DFT results

* an O vacancy with added H and F near the interface of amorphous HfO2 on amorphous SiO2, 1.2 Å into the amorphous HfO2 from interface 1: HSE06 hybrid DFT (remark: one site in one model; this method missed its lab check) isotropic hyperfine coupling constant A_iso of the 177Hf nucleus with the most spin density, charge state +1 133.0 MHz